Calculations on a Zn atom (bonded to 5 O; 2.32 Å from the defect) at an O vacancy (charge +2; the missing O was bonded to 3 Ga and 1 Zn; nearest metals Ga at 2.1 Å, Zn at 2.3 Å, Ga at 2.4 Å, Ga at 2.4 Å and Ga at 3.1 Å) in reduced-density amorphous InGaZnO₄ (ρ = 5.53 g cm⁻³) with HSE06 on r²SCAN geometries (remark: such values missed their lab check; a learned potential made the glass; the sign means little, as η is near 1) yield a ⁶⁷Zn quadrupolar coupling constant C_Q of 27.3 MHz.